Computed values

* Cr2Ir in Fd-3m: optB88-vdW N(E) within ~0.2 eV of E_F 0.757 states/eV per atom
* TiRhPdGa in F-43m, on the lattice of MnRhPdGa: DFT (LDA) N(E) within ~0.2 eV of E_F 0.853 states/eV per atom, average band velocity magnitude at E_F 2.676 10⁵ m/s
* In2AlP2As in I4/mmm: DFT (LDA) N(E) within ~0.2 eV of E_F 0.490 states/eV per atom
* Ti3Se4 in C2/m, +1.2% shear strain between [010] and [001]: DFT-PBEsol N(E) within ~0.2 eV of E_F 0.844 states/eV per atom, near-E_F spin polarization 7.53 %, strain energy per atom 0.427 meV atom⁻¹, tangential stress 0.608 GPa
* Re3Se2Te4 in P-6m2: optB86b-vdW N(E) within ~0.2 eV of E_F 0.930 states/eV per atom, near-E_F spin polarization 18.61 %, largest local spin magnetic moment μ_spin 0.588 Bohr magnetons
* HfRu5Al4 in P4/mmm, at 5 GPa: DFT (r2SCAN) N(E) within ~0.2 eV of E_F 0.711 states/eV per atom
* Ni3CuAl6 in P3m1, +0.75% shear strain between [1-100] and [0001]: DFT (r2SCAN) N(E) within ~0.2 eV of E_F 0.223 states/eV per atom, strain energy per atom 0.232 meV atom⁻¹, tangential stress 0.720 GPa
* Cs2NaVI6 in P-3m1, +3% shear strain between [1-100] and [0001]: DFT (r2SCAN) (remark: doubtful: the run may have ended in a false, metastable or unconverged electronic or spin state) N(E) within ~0.2 eV of E_F 0.545 states/eV per atom, near-E_F spin polarization 99.96 %
* Ag2Sb2SeS5 in Cm: rMS-RPBEl N(E) within ~0.2 eV of E_F 0.476 states/eV per atom
* HgSnZnSe3 in P3m1: hybrid DFT (HSE06) N(E) within ~0.2 eV of E_F 0.158 states/eV per atom
* HfTiNbGa in P4mm: DFT (r2SCAN) N(E) within ~0.2 eV of E_F 0.954 states/eV per atom, average band velocity magnitude at E_F 3.647 10⁵ m/s, Voigt–Reuss–Hill shear modulus 46.34 GPa, modulus of elasticity (Hill average) 124.1 GPa, elastic stiffness constant C11 164.4 GPa, elastic stiffness constant C12 128.7 GPa
* CrV2ZnN in P4/mmm: DFT (LDA) N(E) within ~0.2 eV of E_F 1.222 states/eV per atom